Computed values

GaMg2CuS4 (space group I-4, No. 82) by r2SCAN → lowest optical phonon at the zone centre (negative if imaginary) 90.63 cm⁻¹
Ga2CuAsS2 (space group I-4m2, No. 119), uniaxial strain ε = +1% along [100] by HSE06 → calculated smallest direct gap 1.076 eV, energy relative to the unstrained cell 0.704 meV/atom, uniaxial stress, positive in tension 1.106 GPa
Ir2Nb3Zr3 (space group R32, No. 155), same cell size and shape as Ti3Nb3Ir2 by OFR2 → calculated band gap 0.0 eV
Al3Zn (space group I4/mmm, No. 139) by r2SCAN → bulk modulus 90 GPa